Sr12Au5N2 (No. 12) by r2SCAN → electronic density of states at the Fermi level N(EF) 0.39 per eV per atom